{"formula": "RbK2H2F", "sg": "I4/mmm", "case": "(001)-plane biaxial strain: -0.75%", "xc": "r²SCAN", "frequency of the lowest Γ-point optical mode (negative values denote imaginary frequencies) [cm⁻¹]": 58.97, "mean electronic dielectric constant ε_∞": 2.399, "long-wavelength index of refraction (isotropic average)": 1.549, "linear birefringence (e-ray index minus o-ray index)": 0.004}
{"formula": "Ga2TaAsO8", "sg": "Cmmm", "case": "-3.6% biaxial strain in the (010) plane", "xc": "GGA-PBEsol", "frequency of the lowest Γ-point optical mode (negative values denote imaginary frequencies) [cm⁻¹]": -118.2, "mean electronic dielectric constant ε_∞": 4.737, "long-wavelength index of refraction (isotropic average)": 2.176}
{"formula": "CsBe4P3", "sg": "P4/mmm", "case": "uniaxially strained by +2% along [100], zero transverse strain", "xc": "DFT-LDA", "calculated direct band gap [eV]": 0.700}
{"formula": "Ti3S", "sg": "R-3c", "xc": "r²SCAN", "frequency of the lowest Γ-point optical mode (negative values denote imaginary frequencies) [cm⁻¹]": 23.49}
{"formula": "GaO", "sg": "F-43m", "xc": "RPA@r2SCAN", "formation energy from the elements [eV per atom]": -1.0}
{"formula": "Pb4SnSTe4", "sg": "R-3m", "case": "+2% biaxial strain in the (10-10) plane, other dimensions held", "xc": "r2SCAN+rVV10", "energy difference ΔE with respect to the unstrained lattice [meV atom⁻¹]": 8.522, "mean in-plane normal stress in the tension-positive convention [GPa]": 2.036}
{"formula": "Sn2Y2Cu2As3P", "sg": "Cm", "xc": "HSE", "calculated band gap [eV]": 0.0}
{"formula": "Ge3Sn5", "sg": "P-43m", "xc": "GGA-PBEsol", "DOS near E_F (about ±0.2 eV) [states/eV per atom]": 0.068}
{"formula": "InGa3Ge4O14", "sg": "R-3m", "xc": "GGA-PBEsol", "remark": "doubtful: the cell and its end members may not have kept one structure", "energy of mixing ΔE_mix (reference states: In2Ge2O7 and Ga2Ge2O7, both in space group Fd-3m) [meV atom⁻¹]": -1.925}
{"formula": "Pb2SiGe2C", "sg": "P3m1", "xc": "GGA-PBEsol", "cell volume per atom [Å^3/atom]": 23}
{"formula": "TaPt", "sg": "Cmcm", "xc": "DFT-LDA", "formation energy from the elements [eV per atom]": -0.6}
{"formula": "Li2CaLa3Co3Cu3", "sg": "C2", "xc": "optB88-vdW", "remark": "doubtful: it includes the strain energy of another functional's geometry", "formation energy from the elements [eV per atom]": 0.0}
{"formula": "LuCuOS", "sg": "R-3m", "xc": "MACE-MPA-0 (machine-learned potential)", "remark": "without LO-TO splitting", "highest optical phonon frequency at Γ [cm⁻¹]": 464}
{"formula": "ZnAl2Se4", "sg": "I-42m", "case": "(110)-plane biaxial strain: +2%", "xc": "r²SCAN", "energy difference ΔE with respect to the unstrained lattice [meV atom⁻¹]": 6.301, "mean in-plane normal stress in the tension-positive convention [GPa]": 2.036}
{"formula": "Ag2HgSnS2TeSe", "sg": "P1", "xc": "HSE", "effective mass of electrons [m₀]": 0.09}
{"formula": "tetragonal BaO2", "case": "[001]–[110] shear strain: +3.6%", "xc": "PBEsol0", "calculated direct band gap [eV]": 4.439}